First-principles data

monoclinic Au₃GaAl₂ (space group P2₁/m, no. 11), point defect Alᵢ (q = 0), 24 atoms/cell
functional: HSEsol
DOS near EF (about ±0.4 eV): 0.188 states/eV per atom

trigonal Ti₂Ge (space group P31m, no. 157), point defect Zn(Ge) (site 1 of 2), sublattice concentration 1/9
functional: r2SCAN+SOC
DOS near EF (about ±0.4 eV): 0.721 states/eV per atom

NbCrN (space group P4/nmm), neutral N interstitial, 24-atom cell
functional: HSE06
DOS near EF (about ±0.4 eV): 0.280 states/eV per atom

hexagonal Hf₂Ge (space group P6̄2m, no. 189)
functional: HSE12s
DOS near EF (about ±0.4 eV): 0.372 states/eV per atom

hexagonal NbB₂
functional: LDA
DOS near EF (about ±0.4 eV): 0.346 states/eV per atom

trigonal La₂Fe₃ (space group P3̄m1, no. 164), point defect Ru(Fe) (6-fold site), sublattice concentration 1/18
functional: r2SCAN
DOS near EF (about ±0.4 eV): 0.973 states/eV per atom
near-EF spin polarization: -22.61 %
total magnetization of the cell: 36.5 μB
maximum atom-resolved spin moment: 2.688 μB

monoclinic CaHf₂Ni₉ (space group C2/m, no. 12)
functional: HSE12
remark: doubtful: the run may have ended in a false, metastable or unconverged electronic or spin state
DOS near EF (about ±0.4 eV): 0.353 states/eV per atom
near-EF spin polarization: -1.51 %
maximum atom-resolved spin moment: 0.904 μB

monoclinic Zr₆CN₃ (space group C2, no. 5)
functional: AM05
DOS near EF (about ±0.4 eV): 0.404 states/eV per atom

monoclinic Pd₅Au₂Sb (space group C2/m, no. 12), point defect Oᵢ (q = 0), 32 atoms/cell
functional: r2SCAN
DOS near EF (about ±0.4 eV): 0.412 states/eV per atom

cubic TiCr₂ (space group Fd3̄m, no. 227)
functional: PBEsol
DOS near EF (about ±0.4 eV): 0.655 states/eV per atom

CuAu-type NbIr, point defect Cr(Nb), sublattice concentration 1/16
functional: r2SCAN
DOS near EF (about ±0.4 eV): 0.721 states/eV per atom

trigonal Sc₃Ir₂Ga₃ (space group P31m, no. 157)
functional: r2SCAN
DOS near EF (about ±0.4 eV): 0.568 states/eV per atom